We ran scalar-relativistic Hartree-Fock on a pair of neutral As and Au atoms in vacuum (lowest-energy state found, with respect to the isolated atoms) (remark: not checked against measurements) and found that its interaction energy (1.4 Å apart) is 33.86 eV, its interaction energy (1.5 Å apart) is 21.23 eV, its interaction energy (1.6 Å apart) is 13.12 eV, its interaction energy (1.8 Å apart) is 4.511 eV, its interaction energy (2 Å apart) is 0.993 eV and its interaction energy (2.2 Å apart) is -0.316 eV.

We ran scalar-relativistic Hartree-Fock on a pair of neutral Mg and Tc atoms in vacuum (lowest-energy state found, with respect to the isolated atoms) (remark: not checked against measurements) and found that its interaction energy (1.8 Å apart) is 5.978 eV, its interaction energy (2 Å apart) is 3.379 eV, its interaction energy (2.2 Å apart) is 1.907 eV and its interaction energy (2.4 Å apart) is 1.131 eV.

When a pair of neutral C and Al atoms in vacuum (lowest-energy state found, with respect to the isolated atoms) is calculated with scalar-relativistic LDA (remark: not checked against measurements), the interaction energy (1.3 Å apart) is 3.207 eV, the interaction energy (1.4 Å apart) is 0.263 eV, the interaction energy (1.5 Å apart) is -1.543 eV and the interaction energy (1.6 Å apart) is -2.847 eV.

We ran scalar-relativistic CCSD(T) on a pair of neutral K and Zn atoms in vacuum (lowest-energy state found, with respect to the isolated atoms) (remark: not checked against measurements) and found that its interaction energy (0.5 Å apart) is 1091.6 eV, its interaction energy (0.6 Å apart) is 580.1 eV, its interaction energy (0.7 Å apart) is 328.6 eV, its interaction energy (0.8 Å apart) is 200.8 eV, its interaction energy (0.9 Å apart) is 129.8 eV and its interaction energy (1 Å apart) is 86.55 eV.